Relaxed structures from a DFT study of Si on C's site near the interface of nitrided SiO2 on 4H-SiC(11-20)

They can include metastable forms and reference structures, such as a clean host or a free molecule. Learned potentials proposed many of the starting structures, and made any amorphous part.

A periodic cell (C67H4N12O60Si108, charge +1, net moment 1 μB), relaxed in r2SCAN:
251
Lattice="10.6618 0 0 0 10.0772 0 0.2082 1.0451 27.3764" pbc="T T T"
Si 3.534 5.977 0.092
C 2.671 2.11 0.476
Si 2.626 0.18 0.556
Si 0.907 2.872 0.615
Si 8.01 0.432 0.701
Si 9.9 5.376 0.67
N 4.479 7.313 0.742
Si 6.159 7.839 0.656
C 6.313 9.702 0.675
Si 6.207 2.869 0.81
N 0.836 4.649 0.828
Si 0.968 7.799 0.845
N 1.02 9.544 0.81
N 7.82 2.181 0.883
N 10.04 7.129 0.865
N 6.013 4.56 1.117
Si 4.228 4.694 1.795
Si 0.069 0.228 2.15
C 0.026 2.126 2.112
Si 3.57 2.581 2.118
C 8.904 4.684 2.12
C 7.161 7.183 2.119
C 3.599 9.712 2.128
C 8.957 9.711 2.13
Si 5.402 0.232 2.208
Si 8.883 2.79 2.16
Si 1.754 5.26 2.215
Si 7.115 5.293 2.238
Si 3.642 7.839 2.242
Si 8.959 7.812 2.152
C 5.361 2.068 2.257
C 1.885 7.149 2.275
Si 2.711 0.249 3.723
Si 8.081 0.268 3.732
C 2.685 2.145 3.71
C 8.069 2.168 3.745
Si 0.908 2.757 3.717
Si 9.8 5.299 3.732
C 9.813 7.201 3.729
Si 6.33 7.834 3.748
C 0.935 9.702 3.726
C 6.308 9.702 3.738
Si 6.274 2.774 3.777
C 0.917 4.648 3.761
C 6.353 4.681 3.85
C 4.548 7.27 3.781
Si 0.94 7.813 3.783
Si 4.611 5.395 3.885
Si 0.062 0.259 5.287
Si 5.401 0.262 5.281
C 0.056 2.148 5.273
C 5.385 2.155 5.294
Si 3.609 2.781 5.264
Si 8.946 2.779 5.295
C 3.612 4.676 5.292
C 8.968 4.667 5.297
Si 1.832 5.298 5.295
C 1.845 7.195 5.293
C 7.19 7.194 5.287
Si 3.622 7.847 5.31
Si 8.955 7.822 5.293
C 3.613 9.725 5.267
C 8.952 9.708 5.273
Si 7.208 5.301 5.352
Si 2.727 0.273 6.824
Si 8.06 0.263 6.824
C 2.725 2.165 6.812
C 8.054 2.158 6.828
Si 0.948 2.779 6.822
Si 6.276 2.783 6.838
C 0.959 4.667 6.83
Si 9.852 5.301 6.836
C 4.509 7.199 6.83
C 9.847 7.196 6.821
Si 0.958 7.82 6.837
Si 6.289 7.823 6.826
C 0.955 9.709 6.824
C 6.282 9.709 6.815
C 6.283 4.671 6.856
Si 4.506 5.302 6.851
C 5.387 2.157 8.361
C 10.722 2.154 8.358
Si 3.612 2.781 8.371
Si 8.944 2.778 8.375
C 3.616 4.669 8.373
C 8.95 4.667 8.366
Si 1.841 5.298 8.374
Si 7.174 5.302 8.386
C 1.848 7.193 8.36
C 7.179 7.195 8.354
Si 3.621 7.823 8.376
Si 8.954 7.818 8.364
C 3.615 9.712 8.359
C 8.951 9.707 8.358
Si 0.064 10.338 8.376
Si 5.394 10.341 8.359
C 2.719 2.154 9.913
C 8.051 2.154 9.912
Si 0.94 2.772 9.91
Si 6.273 2.782 9.903
C 0.947 4.661 9.902
C 6.282 4.67 9.913
Si 4.508 5.301 9.912
Si 9.833 5.293 9.912
C 4.518 7.198 9.907
C 9.847 7.189 9.892
Si 0.962 7.813 9.901
Si 6.294 7.821 9.896
C 0.954 9.703 9.921
C 6.285 9.707 9.883
Si 2.729 10.336 9.916
Si 8.063 10.337 9.905
C 10.712 2.145 11.443
C 5.388 2.164 11.429
C 3.626 4.673 11.443
Si 1.84 5.284 11.439
C 1.857 7.19 11.419
C 7.185 7.199 11.422
Si 8.972 7.816 11.433
C 8.947 9.708 11.443
Si 5.405 10.34 11.419
Si 3.6 2.781 11.464
Si 8.927 2.763 11.47
C 8.932 4.657 11.453
Si 7.159 5.303 11.452
Si 3.637 7.816 11.456
C 3.618 9.713 11.457
Si 10.724 10.325 11.478
C 8.026 2.14 13.045
C 2.673 2.159 13.043
Si 0.898 2.736 13.018
Si 6.257 2.786 12.99
C 0.938 4.64 12.983
C 6.272 4.675 13.024
Si 4.488 5.304 13.008
Si 9.851 5.297 12.968
C 4.559 7.187 13.017
C 9.895 7.185 12.963
Si 1.002 7.802 12.978
Si 6.325 7.812 12.983
C 6.298 9.707 12.954
Si 8.075 10.313 13.015
Si 2.711 10.352 13.009
C 0.957 9.69 13.072
N 2.02 7.119 14.243
N 10.582 2.014 14.328
N 5.229 2.155 14.264
N 3.499 4.638 14.321
N 7.328 7.151 14.282
N 9.014 9.591 14.348
Si 1.889 5.384 14.42
Si 8.941 7.829 14.445
Si 5.351 10.469 14.375
Si 8.998 2.776 14.545
Si 3.647 2.886 14.48
Si 7.245 5.391 14.476
Si 3.595 7.835 14.483
C 3.654 9.699 14.485
C 9.003 4.68 14.553
Si 10.605 10.337 14.557
H 3.144 10.056 15.39
O 6.353 10.117 15.581
O 0.927 5.163 15.738
H 8.416 2.278 15.81
O 6.454 4.934 15.811
O 9.649 7.119 15.755
Si 9.986 5.508 15.923
O 4.196 7.321 15.902
O 3.141 2.525 16.005
O 0.459 9.87 16.058
O 4.149 4.671 17.149
Si 5.733 5.043 17.235
Si 6.404 10.008 17.161
Si 3.336 3.304 17.433
O 9.548 5.051 17.413
Si 4.644 7.591 17.428
O 5.147 9.113 17.629
O 7.786 9.322 17.574
Si 0.531 9.95 17.689
O 6.433 1.401 17.779
O 5.839 6.557 17.777
O 0.353 1.426 18.072
O 1.907 3.534 18.128
O 6.413 3.991 18.25
O 1.956 9.436 18.259
O 3.42 7.326 18.45
O 4.232 2.481 18.517
O 10.093 9.111 18.553
Si 5.841 2.555 18.712
Si 0.911 2.606 19.003
Si 9.876 4.992 18.991
Si 8.542 9.262 18.991
O 0.447 5.997 19.337
Si 2.736 8.495 19.324
O 10.303 3.499 19.445
O 7.902 8.006 19.779
O 8.62 5.466 19.91
O 8.292 10.569 19.933
O 3.937 9.304 20.044
O 6.326 2.318 20.221
O 1.716 2.008 20.276
O 1.788 7.89 20.495
Si 0.669 6.762 20.749
Si 8.441 6.848 20.751
Si 7.227 1.186 20.941
O 9.905 7.373 21.238
Si 4.575 9.788 21.432
O 6.163 10.123 21.43
Si 2.315 1.724 21.728
O 3.777 1.058 21.803
O 1.052 5.705 21.931
O 7.458 6.626 22.011
O 8.064 1.939 22.116
O 4.283 8.615 22.523
O 1.26 10.823 22.506
O 2.51 3.084 22.587
O 9.671 4.109 22.643
O 6.986 4.208 22.899
Si 8.31 3.268 23.013
Si 0.179 5.133 23.171
Si 6.835 5.783 23.25
O 5.297 6.308 23.517
Si 4.973 7.887 23.77
O 10.191 6.344 24.001
O 6.413 8.538 24.007
Si 0.957 10.75 24.085
Si 2.259 3.306 24.163
O 1.173 4.48 24.267
O 10.05 10.723 24.364
O 8.531 2.8 24.559
O 7.67 5.978 24.636
O 1.685 9.452 24.748
O 1.615 1.963 24.806
O 3.585 3.622 25.017
O 8.878 8.254 25.048
Si 9.071 6.648 25.099
O 4.043 8.252 25.1
O 7.519 10.523 25.052
Si 8.85 1.349 25.176
Si 7.421 8.928 25.182
Si 2.899 9.194 25.749
O 3.79 5.774 26.397
Si 3.956 4.082 26.518
O 9.468 6.121 26.582
O 6.854 8.36 26.583
O 3.382 10.515 26.559
O 9.177 1.347 26.757
H 0.357 3.632 26.761
O 5.511 3.662 26.821
O 2.288 8.136 26.956
H 5.959 1.042 27.184

A periodic cell (C67H4N12O60Si108, charge +2), relaxed in r2SCAN:
251
Lattice="10.6618 0 0 0 10.0772 0 0.2082 1.0451 27.3764" pbc="T T T"
Si 2.607 0.122 0.526
C 2.695 2.058 0.486
Si 4.756 5.458 0.451
Si 0.902 2.859 0.593
Si 9.818 5.402 0.613
Si 8.045 0.422 0.703
Si 0.872 7.871 0.716
Si 6.253 7.872 0.692
C 6.335 9.713 0.678
Si 6.266 2.825 0.773
N 0.722 4.64 0.756
N 4.638 7.128 0.829
N 0.972 9.618 0.816
N 7.863 2.173 0.897
N 6.209 4.619 0.89
N 9.956 7.144 0.875
C 0.038 2.138 2.121
C 8.903 4.682 2.124
Si 1.542 5.384 2.083
C 3.616 9.659 2.109
Si 0.073 0.246 2.161
Si 5.413 0.22 2.198
C 5.389 2.085 2.239
Si 3.57 2.421 2.153
Si 8.905 2.79 2.177
Si 3.564 4.581 2.23
Si 7.159 5.316 2.227
C 1.813 7.213 2.183
C 7.194 7.194 2.157
Si 3.63 7.755 2.19
Si 8.971 7.819 2.181
C 8.963 9.716 2.152
Si 2.71 0.176 3.736
Si 8.086 0.263 3.739
Si 0.921 2.741 3.709
C 0.929 4.645 3.737
Si 9.792 5.302 3.727
C 9.821 7.192 3.746
C 0.927 9.691 3.736
C 6.308 9.701 3.738
C 2.682 2.059 3.753
C 8.075 2.163 3.752
Si 6.281 2.757 3.774
C 6.351 4.663 3.799
C 4.542 7.239 3.776
Si 0.938 7.816 3.755
Si 6.323 7.834 3.752
Si 4.652 5.387 3.954
Si 0.068 0.25 5.292
Si 5.405 0.244 5.285
C 0.062 2.144 5.272
C 5.392 2.14 5.291
Si 3.614 2.743 5.281
Si 8.953 2.766 5.299
C 3.61 4.644 5.333
C 8.976 4.654 5.294
Si 1.839 5.299 5.281
Si 7.218 5.295 5.329
C 1.849 7.187 5.272
C 7.189 7.184 5.284
Si 3.627 7.821 5.313
Si 8.961 7.816 5.3
C 3.624 9.691 5.28
C 8.955 9.701 5.279
C 2.73 2.143 6.825
C 8.061 2.146 6.83
Si 0.956 2.768 6.821
Si 6.285 2.766 6.837
C 0.965 4.657 6.82
C 6.296 4.656 6.838
Si 9.858 5.294 6.836
C 4.517 7.179 6.835
C 9.851 7.185 6.823
Si 0.963 7.809 6.829
Si 6.295 7.811 6.831
C 0.958 9.696 6.826
C 6.289 9.696 6.816
Si 2.731 10.327 6.832
Si 8.067 10.329 6.83
Si 4.522 5.29 6.876
C 0.068 2.143 8.357
C 5.395 2.145 8.359
Si 3.621 2.763 8.379
Si 8.953 2.767 8.377
C 3.621 4.651 8.382
C 8.959 4.656 8.363
Si 1.848 5.29 8.371
Si 7.187 5.293 8.381
C 1.854 7.182 8.353
C 7.186 7.184 8.353
Si 3.628 7.81 8.381
Si 8.963 7.809 8.368
C 3.623 9.697 8.364
C 8.958 9.696 8.36
Si 0.071 10.326 8.381
Si 5.401 10.328 8.363
C 2.727 2.141 9.917
C 8.06 2.144 9.912
Si 0.949 2.763 9.912
Si 6.283 2.77 9.902
C 0.955 4.651 9.898
C 6.292 4.659 9.904
Si 4.521 5.294 9.922
Si 9.84 5.285 9.913
C 4.526 7.187 9.909
C 9.854 7.179 9.892
Si 0.97 7.804 9.902
Si 6.304 7.811 9.898
C 0.961 9.693 9.923
C 6.293 9.697 9.883
Si 2.736 10.324 9.923
Si 8.071 10.327 9.91
C 10.721 2.136 11.443
C 5.398 2.155 11.425
C 3.633 4.662 11.44
Si 1.848 5.278 11.442
C 1.864 7.182 11.417
C 7.193 7.189 11.42
Si 8.982 7.808 11.437
C 8.955 9.699 11.443
Si 5.414 10.331 11.423
Si 3.61 2.771 11.468
Si 8.936 2.754 11.472
C 8.942 4.648 11.45
Si 7.168 5.295 11.453
Si 3.646 7.809 11.462
C 3.626 9.704 11.46
Si 10.733 10.317 11.486
C 8.036 2.133 13.044
C 2.683 2.152 13.039
Si 0.907 2.729 13.02
Si 6.267 2.778 12.989
C 0.948 4.633 12.98
C 6.282 4.668 13.02
Si 4.5 5.301 13.013
Si 9.858 5.291 12.972
C 4.567 7.181 13.02
C 9.903 7.178 12.961
Si 1.01 7.798 12.983
Si 6.335 7.806 12.987
C 6.306 9.699 12.954
Si 2.72 10.345 13.017
Si 8.083 10.307 13.021
C 0.964 9.685 13.076
N 2.03 7.113 14.238
N 10.59 2.01 14.325
N 5.239 2.148 14.257
N 3.503 4.631 14.31
N 7.339 7.143 14.278
N 9.025 9.585 14.345
Si 1.893 5.381 14.424
Si 5.361 10.462 14.382
Si 9.008 2.772 14.549
Si 3.659 2.876 14.482
C 9.012 4.674 14.55
Si 7.254 5.384 14.481
Si 3.604 7.831 14.495
Si 8.95 7.824 14.451
C 3.663 9.695 14.489
Si 10.615 10.335 14.572
H 3.157 10.051 15.397
O 6.367 10.111 15.579
O 0.929 5.161 15.733
H 8.424 2.268 15.81
O 6.467 4.926 15.811
O 9.66 7.116 15.753
Si 9.989 5.504 15.93
O 4.198 7.314 15.908
O 3.151 2.519 15.996
O 0.458 9.88 16.07
O 4.16 4.676 17.119
Si 5.743 5.042 17.239
Si 6.405 10.011 17.165
Si 3.336 3.319 17.42
O 9.534 5.047 17.409
Si 4.647 7.588 17.439
O 5.146 9.113 17.622
O 7.79 9.334 17.571
Si 0.537 9.96 17.709
O 6.413 1.409 17.767
O 5.849 6.557 17.772
O 0.383 1.438 18.09
O 1.893 3.576 18.068
O 6.41 3.99 18.257
O 1.961 9.427 18.254
O 4.218 2.499 18.512
O 3.427 7.323 18.462
O 10.089 9.13 18.564
Si 5.828 2.555 18.717
Si 0.934 2.649 18.987
Si 9.864 5.002 18.992
Si 8.534 9.266 18.997
O 0.422 6.027 19.318
Si 2.736 8.495 19.333
O 10.312 3.516 19.437
O 7.888 8.001 19.764
O 8.605 5.463 19.91
O 8.263 10.564 19.94
O 3.932 9.312 20.049
O 1.81 2.127 20.238
O 6.299 2.304 20.226
O 1.774 7.9 20.495
Si 0.648 6.778 20.738
Si 8.42 6.849 20.747
Si 7.199 1.173 20.954
O 9.883 7.381 21.237
Si 4.546 9.776 21.458
O 6.136 10.118 21.458
Si 2.34 1.818 21.711
O 3.739 1.039 21.837
O 1.028 5.704 21.905
O 7.43 6.628 22.003
O 8.045 1.921 22.124
O 1.159 0.959 22.437
O 4.252 8.589 22.524
O 2.618 3.16 22.588
O 9.673 4.082 22.629
O 6.983 4.197 22.892
Si 8.307 3.255 23.006
Si 10.828 5.124 23.146
Si 6.791 5.771 23.224
O 5.257 6.286 23.503
Si 4.887 7.855 23.798
O 10.145 6.314 23.98
Si 1 10.825 24.024
O 6.317 8.535 24.076
Si 2.295 3.365 24.151
O 1.185 4.515 24.245
O 10.113 10.715 24.414
O 1.863 9.548 24.484
O 8.546 2.786 24.555
O 7.605 5.977 24.627
O 1.657 2.022 24.793
O 8.845 8.245 24.981
O 7.538 10.516 25.05
O 3.593 3.724 25.052
Si 9.017 6.64 25.051
O 3.949 8.136 25.118
Si 8.878 1.335 25.166
Si 7.401 8.925 25.166
Si 2.801 9.119 25.713
Si 4.034 3.956 26.57
O 9.357 6.129 26.559
O 6.917 8.36 26.623
O 3.374 10.419 26.578
H 0.379 3.559 26.741
O 9.185 1.338 26.759
O 5.593 3.49 26.82
O 4.117 5.628 26.757
O 1.833 8.347 26.77
H 5.99 11.099 27.17

A periodic cell (C67H4N12O60Si108, charge +3, net moment 1 μB), relaxed in r2SCAN:
251
Lattice="10.6618 0 0 0 10.0772 0 0.2082 1.0451 27.3764" pbc="T T T"
Si 5.179 5.704 0.009
Si 2.638 0.139 0.507
C 2.735 2.089 0.467
Si 0.933 2.883 0.581
Si 9.863 5.39 0.635
C 6.369 9.693 0.64
Si 8.084 0.429 0.709
N 0.775 4.659 0.745
Si 0.891 7.883 0.713
Si 6.307 2.851 0.752
Si 6.222 7.881 0.786
N 1.001 9.636 0.801
N 7.896 2.18 0.881
N 6.246 4.648 0.877
N 4.634 7.076 0.904
N 9.972 7.147 0.858
C 0.071 2.158 2.107
Si 3.631 2.467 2.107
Si 3.693 4.654 2.065
C 8.94 4.695 2.135
Si 1.621 5.39 2.08
C 3.646 9.674 2.089
Si 5.44 0.23 2.187
Si 0.107 0.269 2.15
C 5.437 2.092 2.207
Si 8.94 2.804 2.17
Si 7.2 5.321 2.234
C 1.825 7.235 2.182
C 7.229 7.204 2.162
Si 3.625 7.764 2.212
Si 9.008 7.832 2.179
C 8.994 9.729 2.151
Si 2.744 0.218 3.71
Si 8.116 0.281 3.735
C 2.729 2.123 3.706
C 8.107 2.178 3.741
Si 0.954 2.778 3.691
C 0.966 4.677 3.712
Si 9.838 5.316 3.732
C 9.847 7.213 3.743
Si 0.961 7.843 3.75
C 0.961 9.723 3.723
C 6.336 9.718 3.725
Si 6.317 2.774 3.759
C 6.379 4.681 3.784
C 4.561 7.266 3.779
Si 6.34 7.854 3.765
Si 4.671 5.407 3.904
Si 0.096 0.278 5.279
Si 5.428 0.271 5.272
C 0.096 2.171 5.254
C 5.42 2.164 5.273
Si 3.644 2.779 5.258
Si 8.983 2.789 5.289
C 3.642 4.675 5.29
C 8.999 4.677 5.286
Si 1.865 5.32 5.263
Si 7.242 5.308 5.32
C 1.871 7.212 5.266
C 7.212 7.202 5.282
Si 3.646 7.85 5.309
Si 8.983 7.836 5.293
C 3.646 9.725 5.261
C 8.982 9.722 5.272
Si 2.753 0.279 6.815
Si 8.089 0.274 6.818
C 2.756 2.171 6.803
C 8.086 2.168 6.819
Si 0.979 2.793 6.808
Si 6.308 2.79 6.823
C 0.99 4.682 6.806
C 6.313 4.679 6.826
Si 4.534 5.31 6.849
Si 9.879 5.312 6.827
C 4.533 7.204 6.829
C 9.87 7.206 6.818
Si 0.982 7.833 6.821
Si 6.312 7.832 6.823
C 0.981 9.721 6.816
C 6.31 9.718 6.804
C 0.089 2.165 8.346
C 5.415 2.166 8.346
C 1.871 7.203 8.348
C 7.202 7.203 8.347
Si 5.419 10.351 8.348
Si 3.637 2.788 8.363
Si 8.97 2.788 8.367
C 3.641 4.676 8.365
C 8.977 4.677 8.356
Si 1.864 5.309 8.358
Si 7.199 5.311 8.369
Si 3.645 7.833 8.373
Si 8.979 7.83 8.36
C 3.64 9.72 8.353
C 8.976 9.717 8.352
Si 0.091 10.349 8.368
C 2.744 2.163 9.904
C 8.076 2.164 9.904
Si 0.96 2.782 9.903
Si 6.294 2.79 9.892
C 0.973 4.671 9.891
C 6.307 4.678 9.898
Si 4.527 5.31 9.907
Si 9.852 5.301 9.906
C 4.538 7.205 9.906
C 9.869 7.197 9.887
Si 0.985 7.826 9.897
Si 6.318 7.831 9.892
C 0.975 9.713 9.917
C 6.307 9.716 9.875
Si 2.754 10.346 9.909
Si 8.086 10.348 9.899
C 5.41 2.174 11.417
C 10.734 2.156 11.437
C 3.648 4.682 11.435
C 8.957 4.665 11.447
Si 1.856 5.293 11.436
Si 7.175 5.309 11.447
C 1.877 7.197 11.414
C 7.206 7.204 11.416
Si 8.994 7.826 11.435
C 8.97 9.715 11.434
Si 5.427 10.351 11.415
Si 3.615 2.79 11.459
Si 8.944 2.771 11.467
Si 3.662 7.827 11.462
C 3.636 9.721 11.455
Si 0.086 10.337 11.479
C 6.318 9.714 12.946
C 8.047 2.149 13.039
C 2.694 2.169 13.031
Si 0.913 2.744 13.019
Si 6.272 2.794 12.986
C 0.96 4.649 12.98
C 6.293 4.683 13.016
Si 4.504 5.313 13.009
Si 9.862 5.302 12.972
C 4.578 7.195 13.021
C 9.915 7.192 12.957
Si 1.023 7.817 12.988
Si 6.347 7.823 12.988
Si 8.092 10.325 13.013
Si 2.732 10.364 13.012
C 0.972 9.701 13.075
N 2.042 7.127 14.235
N 10.598 2.024 14.323
N 5.247 2.16 14.254
N 3.513 4.645 14.31
N 7.352 7.155 14.275
N 9.038 9.595 14.333
Si 1.905 5.392 14.428
Si 5.371 10.475 14.38
Si 3.664 2.892 14.479
Si 7.259 5.393 14.483
Si 3.615 7.844 14.502
Si 8.958 7.834 14.463
C 3.671 9.709 14.484
Si 9.014 2.786 14.551
C 9.021 4.687 14.55
Si 10.627 10.353 14.58
H 3.175 10.066 15.399
O 6.366 10.097 15.577
O 0.938 5.176 15.736
H 8.427 2.276 15.807
O 6.468 4.937 15.809
O 9.671 7.126 15.757
Si 9.998 5.512 15.937
O 4.192 7.321 15.916
O 3.142 2.525 15.983
O 0.443 9.888 16.079
O 4.155 4.67 17.118
Si 5.738 5.037 17.239
Si 6.391 9.994 17.166
Si 3.328 3.313 17.414
O 9.529 5.048 17.408
Si 4.638 7.582 17.453
O 5.122 9.114 17.627
O 7.76 9.282 17.57
Si 0.513 9.937 17.723
O 6.422 1.396 17.76
O 5.844 6.552 17.776
O 0.384 1.408 18.128
O 1.884 3.557 18.065
O 6.405 3.976 18.25
O 1.927 9.371 18.251
O 4.214 2.478 18.49
O 3.426 7.3 18.481
O 10.058 9.102 18.563
Si 5.821 2.539 18.703
Si 0.932 2.638 19
Si 9.848 4.986 18.994
Si 8.502 9.222 18.998
O 0.401 6.014 19.327
Si 2.706 8.462 19.342
O 10.301 3.501 19.435
O 7.855 7.965 19.783
O 8.59 5.434 19.924
O 8.221 10.524 19.93
O 3.88 9.317 20.049
O 6.272 2.28 20.218
O 1.811 2.151 20.266
O 1.76 7.862 20.518
Si 0.618 6.753 20.752
Si 8.398 6.817 20.764
Si 7.158 1.136 20.938
O 9.855 7.366 21.249
Si 4.499 9.765 21.456
O 6.09 10.092 21.457
Si 2.317 1.831 21.743
O 3.696 1.015 21.881
O 0.962 5.663 21.918
O 7.425 6.571 22.04
O 8.008 1.863 22.117
O 1.111 0.998 22.463
O 4.217 8.551 22.507
O 2.615 3.162 22.634
O 9.629 4.008 22.693
O 6.948 4.136 22.928
Si 8.259 3.171 23.028
Si 10.77 5.085 23.162
Si 6.764 5.71 23.243
O 5.226 6.237 23.511
Si 4.844 7.808 23.765
O 10.053 6.277 23.982
Si 0.981 10.828 24.046
O 6.294 8.469 24.057
Si 2.266 3.382 24.189
O 1.135 4.514 24.27
O 10.093 10.627 24.439
O 1.891 9.565 24.468
O 8.441 2.637 24.563
O 7.535 5.919 24.687
O 1.629 2.029 24.827
O 3.556 3.823 25.079
Si 8.978 6.526 25.12
O 3.956 8.114 25.122
Si 8.848 1.22 25.204
O 8.765 8.133 25.192
Si 7.311 8.776 25.216
O 7.506 10.357 25.239
Si 2.808 9.127 25.707
Si 4.069 4.025 26.577
O 9.364 6.021 26.609
O 3.41 10.416 26.567
H 0.417 3.571 26.731
O 6.587 8.044 26.652
O 9.222 1.319 26.771
O 5.628 3.547 26.787
O 4.232 5.731 26.828
O 1.842 8.359 26.76
H 6.011 11.092 27.147
